According to ωB97X-D3(BJ), gaseous NbCl4(OtBu)⁺ (doublet, cation of: (tert-butoxo)tetrachloroniobium) (remark: the ion is at best metastable) has a largest Cl-Nb-O angle of 106 degrees.